Simulation summary

At the PBE0 level, WMoSeTe3 (space group P3m1) shows a calculated widest band gap in the vicinity of the Fermi level of 1.775 eV and a calculated E_LUMO − E_HOMO of 1.775 eV.
According to SevenNet-l3i5 (machine-learned potential), Ru2PAs (space group Pmc21) (remark: without LO-TO splitting) has a highest Γ-point phonon frequency of 456 1/cm.